Crystal  Symmetry  Functional  Effective mass of electrons [m_e]
cubic pyrochlore bismuth pyrotitanate  -  HSE06 with spin-orbit coupling where it matters, over all directions  1.19
orthorhombic lutetium stannate (Lu₂Sn₂O₇)  Imma, orthorhombic  r2SCAN, without spin-orbit coupling, over all directions  0.33
tetragonal Ge1 O8 Zr3  I4̄2m, tetragonal  r2SCAN meta-GGA  1.48
tetragonal Ga1 Ge1 Li1 O4  P4₁22, tetragonal  HSE06 with spin-orbit coupling where it matters  0.35